Computed values

Crystal & Space group & Case & Functional & Remark & Result \\
\hline
CuGe2Pb3O6 & P4mm & - & rev-vdW-DF2 & doubtful & near-Fermi-level density of states (DOS, window half-width ≈ 0.4 eV) 0.129 states/eV per atom; spin polarization near the Fermi level -3.24 % \\
RbCoF3 & Pm-3m & - & GGA-PBEsol & doubtful: the average over energy may be far from the value at the Fermi level itself, and can even change the other way & near-Fermi-level density of states (DOS, window half-width ≈ 0.4 eV) 0.770 states/eV per atom \\
trigonal SbGa$_{2}$N$_{3}$ & P3m1, no. 156 & - & WC & - & near-Fermi-level density of states (DOS, window half-width ≈ 0.4 eV) 0.194 states/eV per atom \\
cubic V$_{3}$O$_{4}$ & Fd$\bar{3}$m, no. 227 & ε$_{biax}$ = +2.4% in the (001) plane & MS2 & - & near-Fermi-level density of states (DOS, window half-width ≈ 0.4 eV) 0.311 states/eV per atom; spin polarization near the Fermi level 97.43 %; largest local magnetic moment (spin contribution) 2.217 μ_B; E(ε) − E(0) -10.86 meV atom⁻¹; mean in-plane stress (negative in compression) 1.623 GPa \\
Cd3HgO4 & P4/mmm & on the lattice of MnCd3O4 & WC & - & near-Fermi-level density of states (DOS, window half-width ≈ 0.4 eV) 0.090 states/eV per atom \\
hexagonal LiCo$_{6}$B$_{4}$ & P$\bar{6}$m2, no. 187 & at the lattice parameters of LiCo$_{6}$P$_{4}$ & GGA-PBE & doubtful: a control may not isolate what it is meant to, or may not be quite as described & near-Fermi-level density of states (DOS, window half-width ≈ 0.4 eV) 1.063 states/eV per atom \\
trigonal TaSiC$_{2}$ & P3m1, no. 156 & ε$_{biax}$ = +0.5% in the (0001) plane & GGA-PBE & doubtful & near-Fermi-level density of states (DOS, window half-width ≈ 0.4 eV) 0.190 states/eV per atom \\
tetragonal Mn$_{2}$AuAl & P4/mmm, no. 123 & - & LDA & - & near-Fermi-level density of states (DOS, window half-width ≈ 0.4 eV) 0.661 states/eV per atom; largest local magnetic moment (spin contribution) 3.089 μ_B \\
Ta6Co7 & R-3m & +2.25% shear strain between [11-20] and [1-100] & GGA-PBEsol & - & near-Fermi-level density of states (DOS, window half-width ≈ 0.4 eV) 1.117 states/eV per atom; E(ε) − E(0) 2.711 meV atom⁻¹; tangential stress 2.941 GPa \\
yavapaiite-type BaMoP$_{2}$O$_{8}$ & - & +1.6% biaxial strain in (001), no Poisson relaxation & GGA-PBE & doubtful & near-Fermi-level density of states (DOS, window half-width ≈ 0.4 eV) 0.227 states/eV per atom; spin polarization near the Fermi level 99.66 % \\
orthorhombic ZrWMo$_{2}$S$_{8}$ & Pmm2, no. 25 & - & GGA-PBEsol & doubtful: the average over energy may be far from the value at the Fermi level itself, and can even change the other way & near-Fermi-level density of states (DOS, window half-width ≈ 0.4 eV) 0.306 states/eV per atom \\
rhombohedral BaMn$_{4}$O$_{8}$ & R$\bar{3}$m, no. 166 & - & GGA-PBE & - & near-Fermi-level density of states (DOS, window half-width ≈ 0.4 eV) 0.432 states/eV per atom; spin polarization near the Fermi level -96.36 %; largest local magnetic moment (spin contribution) 2.144 μ_B \\
trigonal Ta$_{2}$NbMoCo$_{8}$ & P3m1, no. 156 & - & GGA-PBEsol & - & near-Fermi-level density of states (DOS, window half-width ≈ 0.4 eV) 1.502 states/eV per atom; spin polarization near the Fermi level -10.50 %; largest local magnetic moment (spin contribution) 1.028 μ_B \\
ScNb3Al12 & P4mm & - & GGA-PBEsol & - & near-Fermi-level density of states (DOS, window half-width ≈ 0.4 eV) 0.346 states/eV per atom \\
NaNb2O5 & Cmmm & - & GGA-PBEsol & - & near-Fermi-level density of states (DOS, window half-width ≈ 0.4 eV) 0.189 states/eV per atom; highest Gamma-point phonon wavenumber of the calculated cell 701.0 cm-1 \\
tetragonal Sr$_{4}$MgZr$_{3}$O$_{10}$ & I$\bar{4}$m2, no. 119 & at the lattice parameters of Sr$_{4}$MgTi$_{3}$O$_{10}$ & GGA-PBE & doubtful: the average over energy may be far from the value at the Fermi level itself, and can even change the other way & near-Fermi-level density of states (DOS, window half-width ≈ 0.4 eV) 0.247 states/eV per atom \\
tetragonal K$_{3}$Co$_{2}$Cl$_{7}$ & I4/mmm, no. 139 & - & LDA & doubtful & near-Fermi-level density of states (DOS, window half-width ≈ 0.4 eV) 0.794 states/eV per atom; spin polarization near the Fermi level -73.99 % \\
orthorhombic ScBa$_{2}$Cu$_{3}$O$_{7}$ & Pmmm, no. 47 & at p = 4 GPa & GGA-PBEsol & - & near-Fermi-level density of states (DOS, window half-width ≈ 0.4 eV) 0.272 states/eV per atom \\
trigonal ZrSnS$_{3}$Te & P3m1, no. 156 & ε$_{biax}$ = -1.5% in the (0001) plane & PBE+D3(BJ) & - & near-Fermi-level density of states (DOS, window half-width ≈ 0.4 eV) 0.265 states/eV per atom; E(ε) − E(0) 3.717 meV atom⁻¹; mean in-plane stress (negative in compression) -1.589 GPa \\
tetragonal LuMnHg$_{2}$ & P4/mmm, no. 123 & - & GGA-PBEsol & - & near-Fermi-level density of states (DOS, window half-width ≈ 0.4 eV) 0.676 states/eV per atom; largest local magnetic moment (spin contribution) 3.765 μ_B \\
monoclinic CoI$_{2}$ & C2/m, no. 12 & - & rVV10 & - & near-Fermi-level density of states (DOS, window half-width ≈ 0.4 eV) 1.003 states/eV per atom; spin polarization near the Fermi level -26.31 %; largest local magnetic moment (spin contribution) 1.684 μ_B \\
cubic Ti$_{2}$C & Fd$\bar{3}$m, no. 227 & - & GGA-PBE & - & near-Fermi-level density of states (DOS, window half-width ≈ 0.4 eV) 0.551 states/eV per atom \\
FeCr2O4 & Fd-3m & -1% biaxial strain in the (001) plane & r2SCAN+rVV10 & doubtful & near-Fermi-level density of states (DOS, window half-width ≈ 0.4 eV) 0.384 states/eV per atom; spin polarization near the Fermi level 98.26 % \\
orthorhombic LiTa$_{2}$O$_{5}$ & Pmmn, no. 59 & - & LDA & - & near-Fermi-level density of states (DOS, window half-width ≈ 0.4 eV) 0.129 states/eV per atom \\
trigonal Co$_{3}$Pd & P$\bar{3}$m1, no. 164 & - & GGA-PBE & - & near-Fermi-level density of states (DOS, window half-width ≈ 0.4 eV) 1.008 states/eV per atom; spin polarization near the Fermi level -61.18 %; largest local magnetic moment (spin contribution) 1.944 μ_B \\
monoclinic AuCu$_{5}$Sn$_{6}$ & C2/m, no. 12 & uniaxial strain ∥ [100]: +1.5%, transverse dimensions constant & GGA-PBEsol & - & near-Fermi-level density of states (DOS, window half-width ≈ 0.4 eV) 0.346 states/eV per atom; E(ε) − E(0) 1.626 meV atom⁻¹; uniaxial normal stress (compression negative) 1.985 GPa \\
monoclinic ZrTa$_{2}$C$_{3}$ & C2/m, no. 12 & ε$_{biax}$ = +2.25% in the (001) plane & GGA-PBEsol & - & near-Fermi-level density of states (DOS, window half-width ≈ 0.4 eV) 0.304 states/eV per atom; E(ε) − E(0) 20.45 meV atom⁻¹; mean in-plane stress (negative in compression) 12.56 GPa \\
monoclinic Pd$_{2}$TeSe$_{3}$ & Pc, no. 7 & ε$_{biax}$ = -1.5% in the (001) plane & r2SCAN+rVV10 & - & near-Fermi-level density of states (DOS, window half-width ≈ 0.4 eV) 0.546 states/eV per atom \\
MoP & P63/mmc & - & r²SCAN & - & near-Fermi-level density of states (DOS, window half-width ≈ 0.4 eV) 0.416 states/eV per atom \\
orthorhombic ZrMoTi$_{2}$O$_{8}$ & C222, no. 21 & - & GGA-PBEsol & - & near-Fermi-level density of states (DOS, window half-width ≈ 0.4 eV) 0.383 states/eV per atom; spin polarization near the Fermi level 65.06 %; largest local magnetic moment (spin contribution) 1.223 μ_B \\
orthorhombic TiCoSi & Pnma, no. 62 & at the lattice parameters of ScCoSi & GGA-PBE & - & near-Fermi-level density of states (DOS, window half-width ≈ 0.4 eV) 0.879 states/eV per atom \\
tetragonal CdNb$_{2}$Se$_{6}$ & P4$_{2}$/mnm, no. 136 & at the lattice parameters of ZnNb$_{2}$Se$_{6}$ & GGA-PBEsol & - & near-Fermi-level density of states (DOS, window half-width ≈ 0.4 eV) 0.463 states/eV per atom \\